DFT results

Cs2PdF6 [Fm-3m], (110) surface, 6.3 Å film
functional: PBE
electron affinity: 4.69 eV

wurtzite InN [P63mc], (10-10) surface, 12.3 Å film
functional: r²SCAN
electron affinity: 4.86 eV
lab value: InN (P63mc): electron affinity 5.7 eV

wurtzite HgTe [P63mc], (10-10) surface, 12.0 Å film
functional: revPBE
electron affinity: 4.29 eV
lab value: HgTe (F-43m): electron affinity 5.5 eV

monoclinic Al<sub>2</sub>Ga<sub>2</sub>SiO<sub>8</sub> [C2/m], (0 0 1)-oriented surface, slab thickness = 7.5 Å
functional: PBE
electron affinity: 5.10 eV